Simulation summary

* amorphous InGaZnO4 generated with a cooling rate of 270 K/ps, Ga atom (bonded to 4 O; 3.56 Å from the defect) at interstitial H (charge +1; as a hydroxyl; nearest metals Zn at 2.4 Å, Zn at 2.6 Å, In at 2.7 Å, Ga at 3.0 Å and In at 3.0 Å): r2SCAN (remark: such values missed their lab check; a learned potential made the glass; includes a lasting rearrangement of the glass) ⁷¹Ga C_Q -21.8 MHz, asymmetry parameter of the nuclear quadrupole interaction 0.88
* L21 LaAg2In, r2SCAN structure: LAK (remark: the lattice has imaginary phonons at 295 K in one or more functionals) ρ₀λ product (constant mean free path approximation) 20.6 ×10⁻¹⁶ Ω m²
* gas-phase reaction TiEt4 + HF → TiEt3F + C2H6: ωB97M-V//PBE0-D3(BJ) (remark: not checked against measurements) ΔH_298K for the reaction -236.9 kJ mol⁻¹, Gibbs free energy of reaction at 298 K and 1 bar -235 kJ mol⁻¹, Gibbs free energy of reaction at 500 K and 1 bar -234 kJ mol⁻¹, Gibbs free energy of reaction at 700 K and 1 bar -232 kJ mol⁻¹
* otherwise H-terminated Si(110), reaction SiHCl3(g) → SiHCl2* + Cl* (dissociative adsorption) at two bonded surface atoms (bare Ge and bare Ge), 1.25 nm² cell: HSE06-D3(BJ)//r2SCAN+rVV10 with a CCSD(T) cluster correction (remark: not checked against measurements) E_ads of the unreacted molecule (negative = bound) -0.44 eV, reaction energy from separated reactants to product -1.77 eV
* an isolated pair of neutral Sr and Sn atoms, lowest electronic state found, classical scattering by the repulsive part of the potential, Sr striking Sn at rest, by laboratory energy: scalar-relativistic r2SCAN (remark: not checked against measurements) nuclear stopping cross section at 174 eV 458 eV Å², nuclear stopping cross section at 521 eV 843 eV Å², nuclear stopping cross section at 1738 eV 1560 eV Å², nuclear stopping cross section at 5214 eV 2460 eV Å²
* 3-hexyne adsorbed on bare W(110), coverage 0.88 per nm², intact: vdW-DF2 (remark: the same calculation in r2SCAN+rVV10 missed its lab check) energy of adsorption, negative when adsorption is favorable -3.00 eV
* a-InGaZnO (In:Ga:Zn = 4:1:1), O atom (bonded to 2 In and 1 Ga; 3.94 Å from the defect) at interstitial H (charge +1; as a hydroxyl; nearest metals In at 2.4 Å, In at 2.6 Å, In at 2.7 Å, Zn at 2.7 Å and In at 3.1 Å): HSE06 on r2SCAN geometries (remark: such values missed their lab check; a learned potential made the glass) ¹⁷O quadrupolar coupling constant C_Q 5.55 MHz
* an isolated pair of neutral Ga and Hf atoms, lowest electronic state found, relative to the separate atoms: scalar-relativistic ωB97M-V (remark: not checked against measurements) pair interaction energy at an interatomic distance of 0.8 Å 444.2 eV, pair interaction energy at an interatomic distance of 0.9 Å 268.5 eV
* elemental silicon-I, Si_i–B_Si center, charge 0, spin 1/2, about Cs symmetry, nucleus: Si with 4 Si at 2.32 to 2.35 Å, 6.67 Å from the atom with the most spin: HSE06 (remark: this charge is never the stable one; the isotropic part lacks core polarization) A_iso(²⁹Si) -16.9 MHz, ²⁹Si anisotropic hyperfine parameter b (with A∥ = a + 2b) -1.91 MHz
* the reactant complex of the gas-phase ligand exchange MoOF4 + SiH3N(CH3)2 → MoO(N(CH3)2)F3 + SiH3F, singlet: ωB97X-D3(BJ) distance between the Mo and F atoms whose bond is broken in the reaction 1.86 angstrom, Mayer bond order of the Mo–F bond broken in the reaction 0.86, distance between the Si and N atoms whose bond is broken in the reaction 1.78 angstrom, Mayer bond order of the Si–N bond broken in the reaction 0.89, r(Mo–N) for the bond made in the reaction 2.47 angstrom, MBO(Mo–N) for the bond formed during the reaction 0.31
* tetragonal BaCd11 (space group I41/amd, no. 141), r2SCAN structure: PBEsol + Boltzmann transport with a constant mean free path (remark: not checked against measurements) [ρ(B) − ρ(0)]/ρ(0) (orbital, B ⊥ J, mean of three axes, Bλ = 100 T nm) 5.3 %, [ρ(B) − ρ(0)]/ρ(0) (orbital, B ⊥ J, mean of three axes, Bλ = 1000 T nm) 79 %, orbital Δρ/ρ (B ∥ I, three-axis average, Bℓ = 100 T nm) 2.7 %, orbital Δρ/ρ (B ∥ I, three-axis average, Bℓ = 1000 T nm) 26 %
* hexagonal Os (osmium) (space group P63/mmc, no. 194), neutral Va_Os: PBEsol on r2SCAN geometries (remark: not checked against measurements) defect formation energy 3.48 eV
* atomic C adsorbed on Al-terminated θ-CuAl2(001): rev-vdW-DF2 (remark: this method missed its lab check) formation energy w.r.t. CH4(g) + H2(g) 1.94 eV
* interstitial H in amorphous In-Ga-Zn oxide (In:Ga:Zn = 4:2:3), mean over samples: HISS (remark: a learned potential made the glass; not checked against measurements; some of its traps are shallow in r2SCAN, and may ionise in a larger cell) EC − ε(+1/-1) with each charge state at its lowest-energy site -0.48 eV
* cubic Al3Sc (scandium trialuminide) (space group Pm-3m, no. 221), Co_Sc, rich limits set by the pure elements or spontaneous vacancies, ignoring other compounds: PBEsol on r2SCAN geometries (remark: not checked against measurements) solution energy of Co under Al-rich conditions, relative to bulk Co 0.36 eV, solution energy of Co under Sc-rich conditions, relative to bulk Co 2.25 eV
* HfO2/Si(001) interface with a nearby oxygen vacancy, 0.3 Å into the amorphous HfO2 from interface 1, the upper (001) face of Si against HfO2, total charge +1, reaction: H in the O vacancy → the vacancy + H on a nearby anion: r2SCAN + transition-state theory with a kT/h prefactor (remark: one path at one site in one model; not checked against measurements) log10 of the zero-point-energy-corrected forward reaction frequency in Hz (s⁻¹) at 125 °C -10.8, log10 of the zero-point-energy-corrected forward reaction frequency in Hz (s⁻¹) at 400 °C -0.9, log10 of the ZPE-corrected reverse rate constant in s⁻¹ at 125 °C -10.4, log10 of the ZPE-corrected reverse rate constant in s⁻¹ at 400 °C -0.6
* reaction 2 Ir(C2H4)2Cp(g) + 9 AlH3(N(CH3)3)(g) → Ir2Al9(s) + 2 CpH(g) + 9 N(CH3)3(g) + 4 C2H4(g) + 25/2 H2(g): RPBE//rev-vdW-DF2 (remark: this method missed its lab check, putting depositions too far uphill) electronic energy of reaction -8.15 eV, thermodynamic driving force as ΔG of reaction at 200 °C, each gas at 1 bar -18.70 eV, thermodynamic driving force as ΔG of reaction at 300 °C, each gas at 1 bar -20.76 eV, thermodynamic driving force as ΔG of reaction at 400 °C, each gas at 1 bar -22.83 eV
* surface reaction NH2NH(a) → NH2N(a) + H(a) on the N termination of ε-TaN(10-11): optB88-vdW//rev-vdW-DF2 (remark: the same calculation in rev-vdW-DF2 missed its lab check) intrinsic activation energy of the surface step, from the adsorbed reactant 0.89 eV
* cubic AuAl2 (gold dialuminide) (space group Fm-3m, no. 225), V_Au–H complex: r2SCAN+rVV10 on rescaled r2SCAN geometries (remark: not checked against measurements) log₁₀(N_vac/N_host) for a trapped H fraction of 0.5 at T = 100 °C -13.6, log₁₀(N_vac/N_host) for a trapped H fraction of 0.5 at T = 400 °C -7.6, log₁₀(N_vac/N_host) for a trapped H fraction of 0.5 at T = 800 °C -4.9
* gas-phase reaction Si(OtBu)4 + H2S → Si(OtBu)3(SH) + tBuOH: PBE0-D3(BJ)//ωB97M-V (remark: not checked against measurements; the barrier from the reactants' complex may be much higher) apparent enthalpy barrier of the single step at 298 K, relative to infinitely separated reactants 156.4 kJ mol⁻¹
* breaking of the P–O linkage by the HF2⁻ ion in water for phosphosilicate glass modeled as the PO(OH)2-OPO(OH)2 cluster, 3 further explicit waters, etchant at 1 mol/L, associative path: r2SCAN-D4/SMD//B3LYP-D4 (remark: this method missed its lab check) Δ‡G at 25 °C (greatest increase from the reactants or any preceding local minimum) 91.6 kJ mol⁻¹, log₁₀(k_TST/s⁻¹) per bond (25 °C, [etchant] = 1 M) -3.3
* Pbcn-phase HfO2 supercell with 6.25 Al and 6.25 Sc substituents per 100 cation sites and 3.12 charge-compensating vacancies per 100 O sites, stress-free, one quasi-random Hf28Al2Sc2O62 cell: PBEsol (remark: not checked against measurements) ΔE relative to the polar Pca2_1 phase 45.2 meV per formula unit
* Nb2N (space group P-31m), Mo on Nb's site, rich limits set by the pure elements or spontaneous vacancies, ignoring other compounds: optB86b-vdW on r2SCAN geometries (remark: not checked against measurements) solution energy of Mo under Nb-rich conditions, relative to bulk Mo 0.99 eV, solution energy of Mo under N-rich conditions, relative to bulk Mo -0.59 eV
* first intermediate in the aqueous cleavage of the Al-N bond of Al(OH)2(H2O)-NHAl(OH)2(H2O) (a cluster model of AlN) by H2O2 (keeping its O-O bond), 3 further explicit waters, etchant at 1 mol/L, a path on which the metal first binds the new group; at this point: with the bond whole and a new group other than water on the metal: B3LYP-D4/C-PCM r(Al–N_leaving) 1.921 angstrom